When the reaction TiBr4 → TiBr3* + Br* at a full inhibitor layer of (dimethylamino)trimethylsilane (bound by SiMe3(NMe2) → SiC5H14N* + ½ H2; 1.9 per nm²) on bare Ru(0001) (1.57 nm² cell, gas at 10 Pa) is calculated with transition-state theory on rev-vdW-DF2//r2SCAN+rVV10 (remark: not checked against measurements; from a constrained structure, not a true saddle; the inhibitors move aside, over an unknown barrier; the top may be a constrained point on the way into the layer; with estimated vibrations), the log10 of the reverse rate constant in s⁻¹ (400 °C) is -2.1. When the reaction [C7H5O2]* + HfCl4 → Cl* + [C7H5O2]HfCl3* at a full inhibitor layer of benzoic acid (bound by PhCOOH → C7H5O2* + ½ H2; 5.4 per nm²) on clean Cu(111) (at a gas pressure of 10 Pa, in a 1.48 nm² simulation cell) is calculated with transition-state theory on r2SCAN+rVV10 (remark: not checked against measurements; a chelated product may be lower; an inhibitor lifts off the surface, over an unknown barrier; from a constrained structure, not a true saddle; includes a rearrangement of the surface; the top may be a constrained point on the way into the layer; with estimated vibrations), the log10 of the reverse rate constant in s⁻¹ (250 °C) is -6.8. We ran transition-state theory on optB88-vdW//r2SCAN+rVV10 on the reaction MoO2Cl2 → MoOCl2* + O* at a full inhibitor layer of hexanethiol (bound by HexSH → C6H13S* + ½ H2; 5.9 per nm²), less one molecule per cell, on clean Mo(110) (at a gas pressure of 10 Pa, in a 1.54 nm² simulation cell) (remark: not checked against measurements; from a constrained structure, not a true saddle; the inhibitors move aside, over an unknown barrier; the reference layer relaxed to a lower form; the top may be a constrained point on the way into the layer; with estimated vibrations) and found that its log10 of the reverse rate constant in s⁻¹ (400 °C) is -11.4 and its log10 of the reaction probability per collision (400 °C) is -3.0. We ran transition-state theory on rev-vdW-DF2//r2SCAN+rVV10 on the reaction Mo(cht)(CO)3 → Mo(cht)(CO)2* + CO* (and then CO leaves to the gas; Mo(cht)(CO)3 = tricarbonyl(cycloheptatriene)molybdenum) at a full inhibitor layer of ethanol (bound by EtOH → C2H5O* + ½ H2; 6.7 per nm²) on pristine TiN(100) (at a gas pressure of 10 Pa, in a 1.78 nm² simulation cell) (remark: not checked against measurements; a higher saddle may lie on the way; from a constrained structure, not a true saddle; with estimated vibrations) and found that its log10 of the reverse rate constant in s⁻¹ (250 °C) is 6.0 and its log10 of the reaction probability per collision (250 °C) is -27.4. We ran transition-state theory on r2SCAN+rVV10 on the reaction Hf(NMe2)4 → C8H23HfN4* + H* (by C-H scission; Hf(NMe2)4 = tetrakis(dimethylamido)hafnium) at a full inhibitor layer of tris(dimethylamino)(methyl)silane (bound by SiMe(NMe2)3 → SiC5H15N2* + C2H6N*; 1.3 per nm²) on clean W(110) (at a gas pressure of 10 Pa, in a 1.48 nm² simulation cell) (remark: not checked against measurements; a product has no bond to the surface, and might desorb; an unconfirmed saddle; the inhibitors move aside, over an unknown barrier; with estimated vibrations) and found that its log10 of the reverse rate constant in s⁻¹ (250 °C) is 4.7. When the reaction [C4H9S]* + MoO2Cl2 → Cl* + [C4H9S]MoO2Cl at a full inhibitor layer of butanethiol (bound by BuSH + F* → C4H9S* + HF; 4.2 per nm²), less one molecule per cell, on amorphous HfO2 with a surface F density of 6.7 nm⁻² (at a gas pressure of 10 Pa, in a 1.19 nm² simulation cell) is calculated with transition-state theory on rev-vdW-DF2//r2SCAN+rVV10 (remark: not checked against measurements; from a constrained structure, not a true saddle; one patch of a glass that a learned potential made; other bonds change too; the slab has a lower form; the true top may be higher; with estimated vibrations), the log10 of the reverse rate constant in s⁻¹ (400 °C) is 9.6.